DFT results

Formula	Space group	Case	Method	Remark	Result
SnSi3C2Ge2	Cm, no. 8	-	PET-OMat-S (machine-learned potential)	without LO-TO splitting	highest-frequency Γ mode without LO–TO splitting 745 cm-1
Ta3W4Ag	Pm	-0.5% uniaxial strain along [010]	PBEsol	-	calculated bandgap 0.0 eV
HfGeO4	R-3m, no. 166	-	PBEsol	-	E_form -2.3 eV atom⁻¹
TaRuCoAl intermetallic	P4mm, no. 99	biaxially strained by +1.5% in the (001) plane	PBEsol	-	relative change in the (001) interplanar spacing -0.969 %
TaSiC2	P63mc, no. 186	-	revPBE	-	calculated bandgap 0.0 eV
In4AlN5 (indium aluminum nitride)	R-3m, no. 166	-	optB88-vdW	doubtful: it includes the strain energy of another functional's geometry	E_form -0.2 eV atom⁻¹
t-ZrO2	-	[001] axis strained uniaxially by +0.5%	PW91	doubtful	orientationally averaged effective hole mass (harmonic average) 1.243 m0
PtNi7Ge2Si6	Pm, no. 6	biaxially strained by +2.4% in the (010) plane	PBEsol	-	electronic density of states near the Fermi level (within about 0.4 eV) 0.314 states/eV per atom; ΔE vs. the undeformed cell 8.349 meV atom⁻¹; avg. in-plane stress (+ = tension) 3.710 GPa